YCI, neutral I vacancy in a sheet, 24-atom cell by GGA-PBEsol → vertical height h between the lowest and highest atoms 6.946 Å, average nearest-neighbor outward relaxation at the defect site 0.118 Å, displacement d_max of the most displaced host atom 0.126 Å
ordered KSn1.25Si1.75P3 in Pm by GGA-PBE → hole effective mass m_h* harmonically averaged over directions 2.996 m₀, KSn3P3–KSi3P3 mixing energy (Pnma endmembers as reference) 18.45 meV atom⁻¹
SrAlGa3 in I-4m2 by PET-OMat-S (machine-learned potential) → polycrystalline shear wave velocity 1.875 km/s, Θ_D (elastic) 224.8 K
BiSbTe3 in P21/m, isolated sheet, layer count 1 by PBE+D3(BJ) → cleaving energy 0.47 J/m2